Computed values

Calculations on an N atom (bonded to 3 Si at 1.66 to 1.84 Å; 2.8 Å from the defect's centre; 0.9 Å into the amorphous Si3N4 from the interface) at an O vacancy (charge -2; 0.4 Å into the amorphous SiO2 from the interface) in a stack of SiO2 with an underlying Si3N4 layer with r2SCAN ΔSCF on HSE06 geometries (remark: atoms' shifts narrowly missed their lab check; one small model of the interface; the carrier is trapped on other atoms nearby) yield a core-level N 1s binding-energy shift (relative to the mean line inside the amorphous Si3N4 without the defect) of -2.05 eV.
Calculations on the vapor-phase conversion of BCl2CH2CH3 and Zn(C2H5)2 into BCl(CH2CH3)2 and Zn(C2H5)Cl by exchange of ligands with r2SCAN-D4//ωB97X-D3(BJ) (remark: not checked against measurements) yield an activation enthalpy at 298 K (from separated reactants, singlet path) of 1.7 kJ/mol.
With LAK on r2SCAN geometries, we obtain for a Zn atom (bonded to 4 O; 3.05 Å from the defect) at an O vacancy with one H 2.9 Å away (charge -1; as H on metal; the missing O was bonded to 3 Ga; the metals nearest to the vacant site are Ga at 1.6 Å, Ga at 1.6 Å, Ga at 2.1 Å, Ga at 3.4 Å and Ga at 3.4 Å) in amorphous Ga-Zn mixed oxide with a molar Ga-to-Zn ratio of 5:1 (remark: such values missed their lab check; a learned potential made the glass; metals trap two of the electrons) a quadrupole coupling C_Q of ⁶⁷Zn of 17.0 MHz.
With r2SCAN+rVV10, we obtain for SiH(NMe2)3 adsorbed on W(110), with half a layer of O in threefold hollows (2×1) (molecular adsorption, coverage 0.88 nm⁻²) (remark: not checked against measurements; at best metastable, as a reacted form is lower in r2SCAN+rVV10) an adsorption energy (negative if bound) of -1.35 eV.
Calculations on a C atom (bonded to 3 H and C, and to Ru of the surface) of intact adsorbed Hf(MeCp)2Me(OMe) on bare Ru(0001) surface (adsorbed at a surface density of 0.63 × 10¹⁴ per cm²) with r2SCAN+rVV10 (remark: partly dissociated, with a bond stretched by over 18%; at best metastable, as a reacted form is lower) yield a shortest bond length C-H of 1.09 Å, a longest bond length C-H of 1.14 Å, a bond length C-C of 1.48 Å, a bond length C-Ru (to the surface) of 2.61 Å and a height above the adsorbate-free surface's top heavy atom of 2.6 Å.
With ωB97M-V/SMD//B3LYP-D4, we obtain for the first intermediate in the aqueous cleavage of the Ge-Ge bond of Ge(GeH3)(OH)F-GeH3 (a cluster model of germanium) by HF2⁻ (3 further explicit waters, etchant at 1 mol/L, associative path; at this point: adduct) a Ge-Ge Wiberg bond order (bond to the leaving group) of 0.93, an intrinsic atomic orbital charge on the central Ge of 0.99 e and an intrinsic atomic orbital charge on the leaving Ge of 0.26 e.
With PBE0-D3(BJ)/SMD//B3LYP-D4, we obtain for the aqueous cleavage of the Zr-O bond of ZrF3-OSi(OH)3 (a cluster model of a silicate of Zr) by F⁻ (3 further explicit waters, etchant at 1 mol/L, a path on which the metal first binds the new group) (remark: this method missed its lab check; includes the metal's uptake of water; the metal may hold too few waters; forms with a further bridge, which can be much lower, were left out) a Gibbs energy of the reactant complex relative to the separated reactants (25 °C) of -74.5 kJ/mol, a Gibbs energy of the first transition state relative to the separated reactants (Zr-F forms, 25 °C) of -37.4 kJ/mol, a Gibbs energy of the first intermediate relative to the separated reactants (with the bond whole and a new group other than water on the metal, 25 °C) of -94.1 kJ/mol, a Gibbs energy of the second transition state relative to the separated reactants (2 H transfers, 25 °C) of -58.2 kJ/mol, a Gibbs energy of the second intermediate relative to the separated reactants (with the bond whole and a new group other than water on the metal, 25 °C) of -68.6 kJ/mol and a Gibbs energy of the product complex relative to the separated reactants (25 °C) of -74.2 kJ/mol.
Calculations on a cluster of 6 Nb atoms on adsorbate-free Ge(100) in the p(2×2) buckled-dimer reconstruction (most stable structure that is 3D or stands on the surface) with r2SCAN+rVV10 (remark: may include a change of the surface itself; an atom lies within the surface) yield a shortest Nb-Nb distance within the cluster of 2.42 Å, a shortest distance to a surface Ge atom of 2.63 Å, a net Bader charge on the cluster of 3.27 e, a net Hirshfeld spin moment on the cluster of 1.8 μB and an adhesion energy against the free cluster frozen in this shape (positive if bound) of 16.94 eV.
Calculations on an ordered monolayer of the phosphonic acid C11H23O3P (R-PO(OH)2 → RPO3H* + ½ H2, R = undec-10-enyl) on clean aluminum (111) surface (areal density 4.15 nm⁻², 2-molecule supercell) with rev-vdW-DF2 (remark: this kind of calculation missed its lab check; such changes were mostly too negative; a thicker slab binds a little more weakly) yield a change in work function on coating of -1.46 eV.
With PBE0-D3(BJ)/SMD//B3LYP-D4, we obtain for HF/H3PO4-mediated aqueous cleavage of the Si-O bond, borosilicate glass cluster model Si(OH)3-OB(OH)2 (3 additional explicit water molecules, 1 M preassociated etchant, associative pathway) (remark: this method missed its lab check; in ωB97M-V/SMD it lies below a neighboring minimum, so is no barrier from that side) a Gibbs energy of the third transition state relative to the separated reactants (H transfer, 25 °C) of 11.4 kJ/mol and a Gibbs energy of the fourth transition state relative to the separated reactants (Si-O breaks, 25 °C) of 18.9 kJ/mol.
Calculations on aniline adsorbed on fluorinated α-Al2O3(1-102), with 8.2 terminal F and 8.2 bridging F per nm² (coverage 0.82 per nm², intact) with r2SCAN+rVV10 (remark: the surface is metastable, as it has a lower form; a bond of the surface opens) yield a shortest bond from adsorbate N to surface Al of 1.93 Å, a shortest hydrogen bond (N-H···F, from the adsorbate's H to the acceptor) of 1.74 Å, a largest change in C-N bond length on adsorption of 0.080 Å, a largest change in N-H bond length on adsorption of 0.020 Å and a largest change in C-C bond length on adsorption of -0.014 Å.
Calculations on CH2CCHC adsorbed on Al-terminated Ni2Al3(10-11) with rev-vdW-DF2 yield a net Bader charge on the adsorbate of -3.50 e, a work function change on adsorption (one adsorbate per 1.21 nm²) of 0.16 eV and a highest harmonic wavenumber of the adsorbate of 2972 cm-1.
Calculations on an O atom (bonded to 2 In and 2 Ga; to 2 In and 1 Ga without the defect; 3.39 Å from the defect) at an O vacancy (charge +2; the missing O was bonded to 1 In and 2 Ga; nearest metals Ga at 1.8 Å, In at 1.9 Å, Ga at 2.9 Å, Ga at 3.2 Å and In at 3.7 Å) in amorphous In-Ga mixed oxide with a molar In-to-Ga ratio of 1:1 with DFT-r2SCAN (remark: such values missed their lab check; a learned potential made the glass) yield a quadrupole coupling C_Q of ¹⁷O of 2.57 MHz and a field-gradient asymmetry η of 0.49.
With optB88-vdW//rev-vdW-DF2, we obtain for SiH3Cl adsorbed at 2.4 (CH3)3CN nm⁻² precoverage on the Si-terminated tetragonal MoSi2(112) surface (surface cell area 1.65 nm²) (remark: the same calculation in rev-vdW-DF2 missed its lab check on clean surfaces; the clean surface's cell may differ in width) a change in adsorption energy from the clean surface (positive if weaker) of -0.05 eV.
Calculations on the second intermediate in the aqueous cleavage of the Si-O bond of Si(OH)3-OB(OH)3⁻ (a cluster model of borosilicate glass) by HF with H3PO4 (3 further explicit waters, etchant at 1 mol/L, its parts already together, associative path; at this point: adduct) with ωB97M-V/SMD//B3LYP-D4 yield a Si-O Wiberg bond order (bond to the leaving group) of 0.38, an intrinsic atomic orbital charge on the central Si of 1.92 e, an intrinsic atomic orbital charge on the leaving O of -0.72 e and a Si-F Wiberg bond order (new bond) of 0.52.
Calculations on gaseous GeMe3(dmp) (name: (3-dimethylaminopropyl)trimethylgermane) with ωB97X-D3(BJ) yield a Hirshfeld charge on the Ge atom of 0.39 e, a Hirshfeld charge on each methyl ligand of -0.10 e and a Hirshfeld charge on the 3-dimethylaminopropyl ligand of -0.08 e.
Calculations on Ag at the coincidence interface of Cu(111) with two sheets of 2H-MoS2 (area per solute 1.04 nm², supercell with 19:12 surface cells, rotation angle 6.6°, in-plane strains in MoS2 of -0.2% and -0.2%) with rev-vdW-DF2 (remark: the same calculation in r2SCAN missed its lab check; an idealized interface, with no sites tried inside the MoS2; includes a transfer of charge that parted faces wouldn't have) yield a Rice-Wang change in the work of separation per solute atom (negative if embrittling) (solute on the MoS2 fracture surface) of 1.81 eV.
With HSE06 ΔSCF on r2SCAN+rVV10 geometries, we obtain for an O atom (in HOZn; bonded to H and Zn; accepting an H bond from O) of the adsorbed product of the step O-ZnEt* + H2O → O-Zn(OH)* + C2H6 (earlier: ZnEt2 binds at O-H and loses Et as C2H6) on hydroxylated bixbyite In2O3(111), with 3.4 bridging OH per nm² (coverage 0.56 per nm²) (remark: not checked against measurements; the product may have lower forms) a core-level O 1s binding-energy shift (relative to O bonded to 2 H in gaseous H2O) of -3.78 eV.
Calculations on initially bare AlN(10-10), after adsorbing 4.3 F per nm² (0.93 nm² cell) with HSE06//r2SCAN+rVV10 (remark: a rebuilt layer, which a real surface needn't reach) yield a highest occupied level of the slab's upper half (relative to vacuum) of -7.34 eV and a lowest unoccupied level of the slab's upper half (relative to vacuum) of -4.10 eV.
With TASK on r2SCAN geometries, we obtain for Sb-site-doped InSb (F-43m) with 2.3×10²⁰ O atoms per cm³ (1.56% of that sublattice) (ordered neutral dopants, r2SCAN+rVV10 lattice parameters of the pristine host, spin-orbit coupling neglected) (remark: not checked against measurements; one dopant per cell can't show mixed charge states) a number of free carriers per dopant in the host's bands of 0.00.
Calculations on an In atom (bonded to 5 O; 3.96 Å from the defect) at an O vacancy holding one H (charge +1; as H on metal; the missing O was bonded to 2 In and 1 Ga; nearest metals In at 2.0 Å, Ga at 2.0 Å, In at 2.1 Å, Ga at 3.2 Å and Zn at 3.6 Å) in non-crystalline In–Ga–Zn oxide with [In]:[Ga]:[Zn] = 2:1:2 with HSE06 on r2SCAN geometries (remark: such values missed their lab check, which had only other elements; a learned potential made the glass; includes a lasting rearrangement of the glass; the sign means little, as η is near 1) yield a quadrupole coupling C_Q of ¹¹⁵In of -158 MHz.
With RPBE + harmonic transition-state theory on rescaled rev-vdW-DF2 geometries and vibrations, we obtain for inward diffusion of H at the ferromagnetic Co(0001) surface (the most weakly bound atom of an adsorbed layer of 10.5 H atoms/nm² (5 per cell), with the others left on the surface, from its most stable site on the surface to that up to 2.15 Å deep, no tunneling) (remark: not checked against measurements) a log10 of the rate constant in s⁻¹ (200 °C) of 4.8, a log10 of the rate constant in s⁻¹ (300 °C) of 6.3 and a log10 of the rate constant in s⁻¹ (400 °C) of 7.3.
Calculations on the aqueous-phase Si-H oxidation of SiH3-H by H2O2 with HF (concerted oxidation pathway, 3 extra explicit waters, 1 mol L⁻¹ pre-associated etchant) with DLPNO-CCSD(T)/CBS//B3LYP-D4 plus ωB97M-V/SMD solvation (remark: this method missed its lab check) yield a Gibbs energy of the reactant complex relative to the separated reactants (25 °C) of 25.0 kJ/mol, a Gibbs energy of the transition state relative to the separated reactants (Si-O forms, H-O forms, Si-H breaks, O-O breaks and 4 H transfers, 25 °C) of 142.1 kJ/mol and a Gibbs energy of the product complex relative to the separated reactants (25 °C) of -412.8 kJ/mol.
Calculations on an ordered monolayer of the carboxylic acid C13H10O2 (R-COOH → RCOO* + ½ H2, R = biphenyl-4-yl) on clean copper (100) surface (areal density 3.94 nm⁻², 2-molecule supercell) with rev-vdW-DF2 (remark: this kind of calculation missed its lab check) yield a monolayer thickness (from the uncoated surface's top atom to the molecules', not counting H) of 10.7 Å.